{"compound": "Ag3Zn3Al", "space_group": "#176", "method": "r2SCAN", "reflectance at 450 nm [%]": 65, "reflectance at 550 nm [%]": 59, "reflectance at 633 nm [%]": 51, "reflectance at 650 nm [%]": 50}
{"compound": "LaAg2GeSi", "space_group": "#107", "method": "r2SCAN", "reflectance at 450 nm [%]": 49, "reflectance at 550 nm [%]": 47, "reflectance at 633 nm [%]": 43, "reflectance at 650 nm [%]": 43}
{"compound": "Ag2GaSnTe4", "space_group": "#42", "method": "r²SCAN+rVV10", "reflectance at 450 nm [%]": 30, "reflectance at 550 nm [%]": 27, "reflectance at 633 nm [%]": 25, "reflectance at 650 nm [%]": 25}
{"compound": "Hf2Pd3Au3", "space_group": "#155", "method": "r2SCAN", "reflectance at 450 nm [%]": 50, "reflectance at 550 nm [%]": 54, "reflectance at 633 nm [%]": 55, "reflectance at 650 nm [%]": 54}
{"compound": "Sc3Ni3In", "space_group": "Cmcm", "method": "r2SCAN", "reflectance at 450 nm [%]": 51, "reflectance at 550 nm [%]": 52, "reflectance at 633 nm [%]": 53, "reflectance at 650 nm [%]": 53}
{"compound": "Zr4NiSi4", "space_group": "C2/m", "method": "r2SCAN", "reflectance at 450 nm [%]": 47, "reflectance at 550 nm [%]": 49, "reflectance at 633 nm [%]": 50, "reflectance at 650 nm [%]": 50}
{"compound": "YNi2Sn3", "space_group": "#139", "method": "r2SCAN", "reflectance at 450 nm [%]": 48, "reflectance at 550 nm [%]": 49, "reflectance at 633 nm [%]": 51, "reflectance at 650 nm [%]": 50}
{"compound": "Ca4AgAuN", "space_group": "#63", "method": "r2SCAN", "reflectance at 450 nm [%]": 22, "reflectance at 550 nm [%]": 55, "reflectance at 633 nm [%]": 34, "reflectance at 650 nm [%]": 40}
{"compound": "Sr2CaPd2", "space_group": "#127", "method": "r2SCAN", "reflectance at 450 nm [%]": 44, "reflectance at 550 nm [%]": 53, "reflectance at 633 nm [%]": 51, "reflectance at 650 nm [%]": 52}
{"compound": "Sc5Ga2Sn2", "space_group": "#64", "method": "r2SCAN", "reflectance at 450 nm [%]": 43, "reflectance at 550 nm [%]": 42, "reflectance at 633 nm [%]": 49, "reflectance at 650 nm [%]": 51}
{"compound": "Cu5PdS4", "space_group": "#59", "method": "r2SCAN", "reflectance at 450 nm [%]": 22, "reflectance at 550 nm [%]": 20, "reflectance at 633 nm [%]": 34, "reflectance at 650 nm [%]": 37}
{"compound": "Rh3PdB2", "space_group": "#6", "method": "r2SCAN", "reflectance at 450 nm [%]": 47, "reflectance at 550 nm [%]": 54, "reflectance at 633 nm [%]": 58, "reflectance at 650 nm [%]": 59}
{"compound": "LaYAg2As4", "space_group": "#99", "method": "r2SCAN", "reflectance at 450 nm [%]": 40, "reflectance at 550 nm [%]": 42, "reflectance at 633 nm [%]": 43, "reflectance at 650 nm [%]": 43}
{"compound": "Sr2Pd4Ge3As", "space_group": "P-4m2", "method": "r2SCAN", "reflectance at 450 nm [%]": 38, "reflectance at 550 nm [%]": 62, "reflectance at 633 nm [%]": 68, "reflectance at 650 nm [%]": 69}
{"compound": "Co8Ir", "space_group": "I4/mmm", "method": "r2SCAN", "reflectance at 450 nm [%]": 57, "reflectance at 550 nm [%]": 65, "reflectance at 633 nm [%]": 64, "reflectance at 650 nm [%]": 64}
{"compound": "Ti6ZnC4", "space_group": "#63", "method": "r2SCAN", "reflectance at 450 nm [%]": 47, "reflectance at 550 nm [%]": 45, "reflectance at 633 nm [%]": 45, "reflectance at 650 nm [%]": 46}